Compound; Symmetry; Theory; Result
rhombohedral ordered LiTa0.5Nb0.5O3; R3, rhombohedral; HSE06; calculated band-gap energy 5.0 eV
rhombohedral LaBiAl2O6; R32, rhombohedral; MACE-MPA-0 (machine-learned potential); formation energy -2.8 eV/atom